{"formula": "MoBa3O6", "sg": "No. 14", "case": "compare: mixture", "xc": "DFT (PBEsol)", "GGA-PBEsol atomic volume [A^3/atom]": 16.47, "E_f (PBEsol) [eV per atom]": -2.639}